DFT results

Rb$_2$AuInBr$_4$ (#10) / r2SCAN / average electron effective mass: 1.35 m_0
Li$_2$MgTiSe$_4$ (#10) / HSE06 / average electron effective mass: 0.45 m_0
RbCdYBr5Cl (P1) / LAK / average electron effective mass: 0.60 m_0
BaAg$_2$SnS$_2$Se$_2$ (#5) / LAK / average electron effective mass: 0.28 m_0
FrAgCu$_2$TeSe (#12), periodic 2/2 multilayer / PBEsol / average electron effective mass: 0.46 m_0
CsRbCdZrO$_4$ (#82) / r²SCAN+D3(BJ) / average electron effective mass: 0.51 m_0
MgIn2SnS4 (I-42m) / AK13 / average electron effective mass: 0.36 m_0
Pb$_5$Se$_4$Te (#160) / HSE06 / average electron effective mass: 0.62 m_0
HfSiC$_2$ (#26) / TASK (remark: doubtful) / average electron effective mass: 0.66 m_0
InGaSeS (#6) / r²SCAN+SOC / average electron effective mass: 0.40 m_0
HgSn2ZnS4 (C2/m) / r2SCAN / average electron effective mass: 0.23 m_0
AgAl$_3$As$_2$Te$_2$ (#115) / MGGAC / average electron effective mass: 0.41 m_0
Cu$_2$ScInS$_3$Te (#1) / vdW-DF3-opt2 / average electron effective mass: 0.25 m_0
half-Heusler ZrPdGe (#216) / v2-sregTM / average electron effective mass: 0.67 m_0
Ca2ScTaO6 (P4/mmm) / SOGGA / average electron effective mass: 0.56 m_0
LiInS$_2$ (#164) / PBEsol / average electron effective mass: 0.39 m_0